SrLaTeSe [R3m], (11-20) surface, 8.8 Å film by DFT (r2SCAN) -> mean distance to the nearest neighbour 3.047 Å, distance between the film's outermost nuclei 7.106 Å, shortest distance between two atoms 2.950 Å
MgSc5Ir4 [P4/mmm], (110) surface, 4.4 Å film by DFT (r2SCAN) -> mean distance to the nearest neighbour 2.669 Å, distance between the film's outermost nuclei 2.390 Å, shortest distance between two atoms 2.585 Å
Hf₃MoRu₂, slab model of the (110) surface, ca. 11 Å thick, outermost ruthenium exchanged for cobalt by DFT (PBEsol) -> mean distance to the nearest neighbour 2.683 Å, height between the outermost atoms 9.035 Å, distance from a replaced site to the nearest atom of the rest of the film 2.543 Å
(0 0 1) Ag₄Cu surface [#63], 8.0 Å thick film by DFT (r2SCAN) -> mean distance to the nearest neighbour 2.709 Å, distance between the film's outermost nuclei 6.144 Å, shortest distance between two atoms 2.506 Å
(0 1 0) CaGa₄ surface [#12], 6.1 Å thick film by DFT (r2SCAN) -> mean distance to the nearest neighbour 2.611 Å, distance between the film's outermost nuclei 4.989 Å, shortest distance between two atoms 2.443 Å
(11-20) Ni₃Si₄Ti₂ surface [#164], 7.6 Å thick film by DFT (r2SCAN) -> mean distance to the nearest neighbour 2.306 Å, distance between the film's outermost nuclei 5.877 Å, shortest distance between two atoms 2.268 Å
(0 1 0) Mo₃Ti surface [#65], 9.0 Å thick film by DFT (r2SCAN) -> mean distance to the nearest neighbour 2.682 Å, distance between the film's outermost nuclei 6.831 Å, shortest distance between two atoms 2.663 Å
Cs2MgSnTe4 [I-42m], (100) surface, 9.0 Å film by hybrid DFT (HSE06) -> mean distance to the nearest neighbour 3.019 Å, distance between the film's outermost nuclei 7.662 Å, shortest distance between two atoms 2.750 Å
(0 0 1) CoPd₂ surface [#12], 17.8 Å thick film by DFT (PBEsol) -> mean distance to the nearest neighbour 2.511 Å, distance between the film's outermost nuclei 16.11 Å, shortest distance between two atoms 2.451 Å
AlNbO₄ (aluminum niobate) [#15], (0 1 0) face, 5.0 Å thick film by hybrid DFT (HSE06) -> mean distance to the nearest neighbour 1.811 Å, distance between the film's outermost nuclei 4.274 Å, shortest distance between two atoms 1.729 Å
Ga3AlP3Sb [R3m], (11-20) surface, 4.0 Å film by hybrid DFT (HSE06) -> mean distance to the nearest neighbour 2.332 Å, distance between the film's outermost nuclei 3.095 Å, shortest distance between two atoms 2.283 Å
Li4ZnN2 [R-3m], (11-20) surface, 3.6 Å film by hybrid DFT (HSE06) -> mean distance to the nearest neighbour 1.905 Å, distance between the film's outermost nuclei 1.907 Å, shortest distance between two atoms 1.834 Å
(11-20) In₃Pd₂ surface [#164], 9.1 Å thick film by DFT (r2SCAN) -> mean distance to the nearest neighbour 2.733 Å, distance between the film's outermost nuclei 7.155 Å, shortest distance between two atoms 2.697 Å
(0 0 1) V₄W₃ surface [#139], 10.6 Å thick film by DFT (r2SCAN) -> mean distance to the nearest neighbour 2.565 Å, distance between the film's outermost nuclei 8.588 Å, shortest distance between two atoms 2.515 Å
(1 1 0) Ir₅MoTi₄ surface [#123], 6.1 Å thick film by DFT (r2SCAN) -> mean distance to the nearest neighbour 2.598 Å, distance between the film's outermost nuclei 4.615 Å, shortest distance between two atoms 2.486 Å
(1 0 1) Bi₂MnTi₄ surface [#140], 8.9 Å thick film by DFT (PBEsol) -> mean distance to the nearest neighbour 2.476 Å, distance between the film's outermost nuclei 7.730 Å, shortest distance between two atoms 1.842 Å
Ga₄H₄KRb₃ [#6] by DFT (r2SCAN) (remark: doubtful) -> mean distance to the nearest neighbour 2.069 Å
(1 0 0) Ir₈Pd surface [#139], 8.1 Å thick film by DFT (r2SCAN) -> mean distance to the nearest neighbour 2.605 Å, distance between the film's outermost nuclei 6.548 Å, shortest distance between two atoms 2.564 Å
(11-20) CScSeY surface [#160], 5.4 Å thick film by hybrid DFT (HSE06) -> mean distance to the nearest neighbour 2.331 Å, distance between the film's outermost nuclei 4.498 Å, shortest distance between two atoms 2.182 Å
(0 1 0) Al₄As₄GaP surface [#8], 6.0 Å thick film by hybrid DFT (HSE06) -> mean distance to the nearest neighbour 2.404 Å, distance between the film's outermost nuclei 4.468 Å, shortest distance between two atoms 2.323 Å
(11-20) C₂TiV₂ surface [#166], 8.8 Å thick film by DFT (r2SCAN) -> mean distance to the nearest neighbour 1.975 Å, distance between the film's outermost nuclei 7.407 Å, shortest distance between two atoms 1.877 Å
Ti6CuGa2 [P-62m], (10-10) surface, 18.8 Å film by DFT (r2SCAN) -> mean distance to the nearest neighbour 2.623 Å, distance between the film's outermost nuclei 17.45 Å, shortest distance between two atoms 2.491 Å
(11-20) HoKS₂ surface [#166], 8.0 Å thick film by DFT (PBEsol) (remark: not the ground state) -> mean distance to the nearest neighbour 2.732 Å, distance between the film's outermost nuclei 6.276 Å, shortest distance between two atoms 2.565 Å
(11-20) Ag₂AuIn surface [#156], 6.0 Å thick film by DFT (r2SCAN) -> mean distance to the nearest neighbour 2.762 Å, distance between the film's outermost nuclei 5.223 Å, shortest distance between two atoms 2.638 Å